First-principles data

MoW<sub>2</sub> [I4/mmm], (001) facet, slab thickness = 18.9 Å | optB88-vdW | density of states within about 0.2 eV of the Fermi level: 0.822 states/eV per atom
potassium hexafluorotitanate(IV) [No. 164] | r²SCAN+D3(BJ)-ATM (remark: doubtful: it includes the strain energy of another functional's geometry) | energy of formation: -3.6 eV/atom